DFT results

Sn2SSe3 [P21/m, no. 11], atomically thin sheet, number of layers: 1 / PBE0@PBE (remark: doubtful) / E_vac − E_CBM: 4.8 eV
InGaAlAs3 [P3m1], (11-20) surface, 4.1 Å film / PBEsol / E_vac − E_CBM: 3.7 eV
BaSnF4 (barium tetrafluorostannate) [P4/nmm, no. 129], atomically thin sheet, 2-layer / PBEsol+D3(BJ) / E_vac − E_CBM: 2.2 eV
ZnCdO2(11-20) [P3m1, no. 156], 5.1 Å thick layer / PBEsol / E_vac − E_CBM: 4.7 eV
karrooite (magnesium dititanate), (001) face, 10.1 Å thick layer / PBE / E_vac − E_CBM: 3.9 eV
wurtzite GaAs [P63mc], (10-10) surface, 6.9 Å film / PBE / E_vac − E_CBM: 3.8 eV [experiment: GaAs (cubic, F-43m): electron affinity 4.07 eV]
MgHf2O5 [Cmcm], (001) surface, 5.2 Å film / HSE06@PBE / E_vac − E_CBM: 1.9 eV
Al2NP [P3m1], (11-20) surface, 5.2 Å film / HSEsol / E_vac − E_CBM: 3.7 eV
GeSb2Se2Te2 [R3m, no. 160], atomically thin sheet, number of layers: 1 / rev-vdW-DF2 (remark: doubtful) / E_vac − E_CBM: 4.1 eV
BeK4PAs(11-20) [R3m, no. 160], 11.3 Å thick layer / LDA / E_vac − E_CBM: 1.9 eV
Mo2S2SeTe, atomically thin sheet / PBE (remark: doubtful) / E_vac − E_CBM: 3.5 eV
Ga2TeSe [Cm, no. 8], atomically thin sheet, 3-layer / PBE+D3(BJ) (remark: doubtful) / E_vac − E_CBM: 4.1 eV